crystal & symmetry & system & theory & remark & result \\
\hline
β-silicon nitride & - & $\mathrm{V_{N}}$-$\mathrm{Mg_{Si}}$ associate, N site with 3 Si ligands, mean bond length 1.74 Å, net spin moment 1 μB when the charge is -2 and 0 μB when it is -3 & HISS & the pair isn't bound at some charges; such values missed their lab check & Franck–Condon relaxation energy in charge state -2 after a vertical transition from charge state -3 0.87 eV; Huang–Rhys S of the final charge state -2 after a vertical transition at the geometry of charge state -3 14; effective phonon energy ħΩ in charge state -2, along the -2/-3 configuration coordinate 52 meV; Franck–Condon relaxation energy in charge state -3 after a vertical transition from charge state -2 0.87 eV; Huang–Rhys S of the final charge state -3 after a vertical transition at the geometry of charge state -2 14; effective phonon energy ħΩ in charge state -3, along the -2/-3 configuration coordinate 54 meV \\
amorphous SiO2 with 4.1 OH per nm² & - & reaction O-[C4H12NSi]* + Hf(OtBu)4 → O-Hf(OtBu)3* + [C4H12NSi]OtBu (Hf(OtBu)4 = tetrakis(tert-butoxo)hafnium) at a full inhibitor layer of bis(dimethylamino)dimethylsilane (bound by SiMe2(NMe2)2 + H* → SiC4H12N* + C2H7N; 2.1 per nm²), less one molecule per cell,, 1.45 nm² cell, gas at 10 Pa & transition-state theory on rev-vdW-DF2//r2SCAN+rVV10 & not checked against measurements; crowded by its periodic images; from a constrained structure, not a true saddle; one patch of a glass that a learned potential made; the reference layer relaxed to a lower form; the slab has a lower form; with estimated vibrations & lg(r$_{net}$ / s⁻¹) per site, competing pathways excluded, T = 150 °C -19.8; lg(r$_{net}$ / s⁻¹) per site, competing pathways excluded, T = 250 °C -17.1; lg(r$_{net}$ / s⁻¹) per site, competing pathways excluded, T = 350 °C -15.2 \\
gas-phase ion-pair formation e⁻ + MoO2Cl(OMe) → MoOCl(OMe)⁺ + O⁻ + e⁻ & - & - & B2GP-PLYP-D3(BJ)//ωB97X-D3(BJ) & not checked against measurements & E$_{th}$ (thermochemical, 0 K) 13.22 eV \\
Ga$_{2}$O$_{3}$ in the amorphous phase & - & Ga atom (bonded to 5 O; 2.97 Å from the defect) at an O vacancy (charge 0; the missing O was bonded to 3 Ga; nearest metals Ga at 1.4 Å, Ga at 1.6 Å, Ga at 2.1 Å, Ga at 3.0 Å and Ga at 3.4 Å) & r²SCAN & not checked against measurements; a learned potential made the glass; with the core hole its sign may differ & initial-state Ga 1s core-level binding energy shift relative to the Ga average in the defect-free film 0.07 eV; change in the atom's initial-state Ga 1s binding energy on introducing the defect 0.09 eV \\
reaction Ni(Me-amd)2* → Ni(Me-amd)* + Me-amd* on Si-terminated NiSi2(111) & - & Me-amd: N,N'-dimethylacetamidinate & harmonic transition-state theory on optB88-vdW//rev-vdW-DF2 & the same calculation in rev-vdW-DF2 missed its lab check on barriers & log10(k$_{f}$/s⁻¹) at 200 °C 7.2; log10(k$_{f}$/s⁻¹) at 300 °C 8.3; log10(k$_{f}$/s⁻¹) at 400 °C 9.0; log10 of the reverse rate constant in s⁻¹ at 300 °C, per site at unit coverages 0.4; log10 of the reactive sticking coefficient at 300 °C 0.0 \\
perovskite CaTiO$_{3}$ with 1 Al substituting for Ti and 1 H interstitial per 8 formula units & - & lowest-energy configuration found, zero stress, space group P1, pseudocubic axes with a ≤ b ≤ c & GGA-PBEsol & the same calculation in r2SCAN+rVV10 missed its lab check; the cell is polar, so this may be a frozen ferroelectric's response & frequency of the soft mode polarized along a 117 cm-1; soft-mode frequency (E ∥ b) 60 cm-1; ω$_{soft}$ (E ∥ c) 60 cm-1; fraction of the a-axis ionic permittivity due to the soft mode 0.18; relative contribution of the soft mode to the lattice dielectric constant along b 0.47; relative contribution of the soft mode to the lattice dielectric constant along c 0.27 \\
α-Al2O3 & R-3c & Os on Al's site, net spin 1 μB at charge -2 and 0 μB at charge -3 & HSE & one charge is never the lowest (negative U) & (2−/3−) triple acceptor level above the valence band 7.04 eV; (2−/3−) triple acceptor level below the conduction band 1.07 eV \\
hydroxylated ($\bar{1}$11) surface of monoclinic ZrO$_{2}$ with 4.5 bridging OH groups per nm² & - & C atom (in C6H4N3; bonded to N and 2 C; one of 2 alike) of reacted benzotriazole (split into C6H4N3 (on Zr) and H (on O)), coverage 0.75 × 10¹⁴ cm⁻² & PBEsol ΔSCF on r2SCAN+rVV10 geometries & its lab check passed, but had no case like this; other products may be lower & C 1s XPS peak position on a binding-energy scale zeroed at the adsorbate-free surface's vacuum level and calibrated with one measured line 290.27 eV \\